Calculated properties

* non-crystalline HfO2 with 6.7 surface OH groups per square nanometer, reaction O-H* + Hf(NMe2)4 → O-Hf(NMe2)3* + HNMe2 (Hf(NMe2)4 = tetrakis(dimethylamido)hafnium) at a full inhibitor layer of octylphosphonic acid (bound by OctPO3H2 + OH* → PC8H17O3* + H* + H2O; 5.0 per nm²), less one molecule per cell,, 1.19 nm² supercell, gas pressure 10 Pa: transition-state theory on rev-vdW-DF2//r2SCAN+rVV10 (remark: not checked against measurements; from a constrained structure, not a true saddle; one patch of a glass that a learned potential made; the reference layer relaxed to a lower form; with estimated vibrations) log10[k(250 °C)/s⁻¹] for the adsorbed precursor state reacting -46.6
* non-crystalline SiO2 with 4.1 surface OH groups per square nanometer, reaction O-H* + Ru(EtCp)2 → O-Ru(EtCp)* + EtCpH (Ru(EtCp)2 = bis(ethylcyclopentadienyl)ruthenium) at a full inhibitor layer of (dimethylamino)dimethyl(octyl)silane (bound by SiMe2(nOct)(NMe2) + H* → SiC10H23* + C2H7N; 2.8 per nm²), 1.45 nm² supercell, gas pressure 10 Pa: transition-state theory on rev-vdW-DF2//r2SCAN+rVV10 (remark: not checked against measurements; from a constrained structure, not a true saddle; one patch of a glass that a learned potential made; the slab has a lower form; with estimated vibrations) log10[k(250 °C)/s⁻¹] for the adsorbed precursor state reacting -64.9
* clean W(110), reaction [C4H10Si]H* + Hf(NMe2)4 → [C4H10Si]Hf(NMe2)3* + HNMe2 (Hf(NMe2)4 = tetrakis(dimethylamido)hafnium) at a full inhibitor layer of butylsilane (bound by SiH3(nBu) → SiC4H11* + ½ H2; 4.7 per nm²), 1.48 nm² supercell, gas pressure 10 Pa: transition-state theory on optB88-vdW//r2SCAN+rVV10 (remark: not checked against measurements; from a constrained structure, not a true saddle; with estimated vibrations) log10[k(250 °C)/s⁻¹] for the adsorbed precursor state reacting -39.4
* bare TiN(100), reaction [C3H7O]* + Ru(tmm)(CO)3 → [C3H7O]Ru(tmm)(CO)2* + CO (Ru(tmm)(CO)3 = tricarbonyl(trimethylenemethane)ruthenium) at a full inhibitor layer of isopropanol (bound by iPrOH → C3H7O* + ½ H2; 5.0 per nm²), 1.78 nm² cell, gas at 10 Pa: transition-state theory on optB88-vdW//r2SCAN+rVV10 (remark: not checked against measurements; from a constrained structure, not a true saddle; with estimated vibrations) log10[k(250 °C)/s⁻¹] for the adsorbed precursor state reacting -46.8
* clean Ru(0001), reaction Hf(NMe2)4 → Hf(NMe2)3* + NMe2* (Hf(NMe2)4 = tetrakis(dimethylamido)hafnium) at a full inhibitor layer of 1-octanethiol (bound by OctSH → C8H17S* + ½ H2; 5.7 per nm²), 1.57 nm² supercell, gas pressure 10 Pa: transition-state theory on optB88-vdW//r2SCAN+rVV10 (remark: not checked against measurements; from a constrained structure, not a true saddle; with estimated vibrations) log10[k(250 °C)/s⁻¹] for the adsorbed precursor state reacting -91.7
* clean Cu(111), reaction Ru(tmm)(CO)3 → Ru(tmm)(CO)2* + CO* (Ru(tmm)(CO)3 = tricarbonyl(trimethylenemethane)ruthenium) at a full inhibitor layer of hexafluoroacetylacetone (enol) (bound by Hhfac → C5HO2F6* + ½ H2; 2.7 per nm²), 1.48 nm² supercell, gas pressure 10 Pa: transition-state theory on optB88-vdW//r2SCAN+rVV10 (remark: not checked against measurements; a higher saddle may lie on the way; from a constrained structure, not a true saddle; the inhibitors move aside, over an unknown barrier; with estimated vibrations) log10[k(250 °C)/s⁻¹] for the adsorbed precursor state reacting -8.3, log10 of the forward rate per site in s⁻¹ at 250 °C, ignoring the reverse reaction -17.7
* amorphous Si3N4 with 4.3 NH2 and 4.3 NH per nm², carrying the product of N-H* + MoO2(acac)2 → N-MoO2(acac)* + Hacac, reaction MoO2(acac)* + H2 → MoHO(OH)(acac)*, 2.33 nm² supercell, gas pressure 10 Pa: transition-state theory on rev-vdW-DF2//r2SCAN+rVV10 (remark: not checked against measurements; its edge-sharing tetrahedra may be unusually reactive; one patch of a glass that a learned potential made; the precursor's own reaction is doubtful; the reference surface relaxed to a lower form; the slab has a lower form; with estimated vibrations) log10[k(250 °C)/s⁻¹] for the adsorbed precursor state reacting -3.6
* clean Mo(110), reaction [C4H7O]* + MoF6 → F* + [C4H7O]MoF5* at a full inhibitor layer of butanal (bound by butanal → C4H7O* + ½ H2; 5.9 per nm²), less one molecule per cell,, 1.54 nm² supercell, gas pressure 10 Pa: transition-state theory on rev-vdW-DF2//r2SCAN+rVV10 (remark: not checked against measurements; from a constrained structure, not a true saddle; the adsorbed precursor is ionized, so this holds only at about one per cell; with estimated vibrations) log10[k(400 °C)/s⁻¹] for the adsorbed precursor state reacting 4.3
* non-crystalline Al2O3 with 7.2 surface OH groups per square nanometer, reaction Ru(dmpd)2 → Ru(dmpd)* + dmpd* (Ru(dmpd)2 = bis(2,4-dimethylpentadienyl)ruthenium), 2.22 nm² supercell, gas pressure 10 Pa: transition-state theory on rev-vdW-DF2//r2SCAN+rVV10 (remark: this method missed its lab check on sticking probabilities; a higher saddle may lie on the way; an approximate top, which may be no true saddle; one patch of a glass that a learned potential made; other bonds change too; the slab has a lower form; with estimated vibrations) log10[k(250 °C)/s⁻¹] for the adsorbed precursor state reacting -14.7
* non-crystalline InGaZnO4 with 6.9 surface OH groups per square nanometer, reaction RuCp2 → Ru(C5H5)* + C5H5* (RuCp2 = bis(cyclopentadienyl)ruthenium), 1.16 nm² supercell, gas pressure 10 Pa: transition-state theory on rev-vdW-DF2//r2SCAN+rVV10 (remark: this method missed its lab check on sticking probabilities; one patch of a glass that a learned potential made; other bonds change too; the saddle may be that of another motion; the slab has a lower form; with estimated vibrations) log10[k(250 °C)/s⁻¹] for the adsorbed precursor state reacting -12.6
* wurtzite-type CoO(0001) surface with a bridging OH coverage of 5.7 nm⁻² (model of the native oxide of Co), reaction [C4H9O3P]* + MoCl5 → Cl* + [C4H9O3P]MoCl4* at a full inhibitor layer of butylphosphonic acid (bound by BuPO3H2 → PC4H10O3* + H*; 2.8 per nm²), less one molecule per cell,, 1.40 nm² supercell, gas pressure 10 Pa: transition-state theory on HSE06-D3(BJ)//r2SCAN+rVV10 (remark: not checked against measurements; a lower path may exist; from a constrained structure, not a true saddle; its electronic state is in doubt; the reference layer relaxed to a lower form; the top may be a constrained point on the way into the layer; with estimated vibrations) log10[k(400 °C)/s⁻¹] for the adsorbed precursor state reacting 1.3
* bare Pt(111), reaction Hf(NMe2)4 → Hf(NMe2)3* + NMe2* (Hf(NMe2)4 = tetrakis(dimethylamido)hafnium) at a full inhibitor layer of butylphosphonic acid (bound by BuPO3H2 → PC4H10O3* + ½ H2; 4.8 per nm²), less one molecule per cell,, 1.67 nm² cell, gas at 10 Pa: transition-state theory on rev-vdW-DF2//r2SCAN+rVV10 (remark: not checked against measurements; a surface atom is drawn up, over an unknown barrier; from a constrained structure, not a true saddle; the reference layer relaxed to a lower form; with estimated vibrations) log10[k(250 °C)/s⁻¹] for the adsorbed precursor state reacting -32.3
* amorphous MoO3 with 4.1 OH per nm² (a model of molybdenum's native oxide), carrying the product of O-H* + Ru(C6H6)(chd) → O-Ru(C6H6)(chd·H)*, reaction Ru(C6H6)(chd·H)* + H2 → RuH(C6H6)* + chd·H2, 1.46 nm² supercell, gas pressure 10 Pa: transition-state theory on rev-vdW-DF2//r2SCAN+rVV10 (remark: not checked against measurements; a lower path may exist; one patch of a glass that a learned potential made; the precursor's own reaction is doubtful; with estimated vibrations) log10[k(250 °C)/s⁻¹] for the adsorbed precursor state reacting -3.4